First-principles data

Pb4HgS5 (space group I-4m2, no. 119)
functional: LDA
lowest q = 0 optical phonon frequency ν_opt (minus sign if imaginary): -39.56 cm^-1

zinc-blende GaAs, uniaxially strained by +1% along [111]
functional: GFN1-xTB (tight binding)
lowest q = 0 optical phonon frequency ν_opt (minus sign if imaginary): 207.6 cm^-1

ordered GeSe0.25Te0.75 (space group C2/m, no. 12)
functional: LDA
lowest q = 0 optical phonon frequency ν_opt (minus sign if imaginary): -100.5 cm^-1

TiSiC2 (space group P3m1, no. 156), -2% isotropic strain within the (0001) plane
functional: LDA
lowest q = 0 optical phonon frequency ν_opt (minus sign if imaginary): 189.9 cm^-1

t-Te, +1% isotropic strain within the (0001) plane
functional: PBE+D3(BJ)
lowest q = 0 optical phonon frequency ν_opt (minus sign if imaginary): 81.96 cm^-1

ordered NiP0.5As0.5 (space group P-6m2, no. 187), +3% biaxial strain parallel to (0001), zero out-of-plane strain
functional: PBEsol
lowest q = 0 optical phonon frequency ν_opt (minus sign if imaginary): 68.99 cm^-1

Pt4Pd (space group R-3m, no. 166)
functional: PET-MAD-S 1.6 (machine-learned potential)
lowest q = 0 optical phonon frequency ν_opt (minus sign if imaginary): 29.86 cm^-1

ordered Sc0.5In0.5N (space group R-3m, no. 166)
functional: PBE
lowest q = 0 optical phonon frequency ν_opt (minus sign if imaginary): 128.6 cm^-1

Pb3Hg3STe5 (space group Pmmm)
functional: SevenNet-0 (machine-learned potential)
lowest q = 0 optical phonon frequency ν_opt (minus sign if imaginary): -122.4 cm^-1

NiPd (space group P4/nmm, no. 129)
functional: EAM (force field)
lowest q = 0 optical phonon frequency ν_opt (minus sign if imaginary): 105.2 cm^-1

low cristobalite (SiO2)
functional: PBE
lowest q = 0 optical phonon frequency ν_opt (minus sign if imaginary): 61.41 cm^-1

ordered Cd0.5Hg0.5S (space group P3m1, no. 156)
functional: PET-OMAD-S (machine-learned potential)
lowest q = 0 optical phonon frequency ν_opt (minus sign if imaginary): 28.79 cm^-1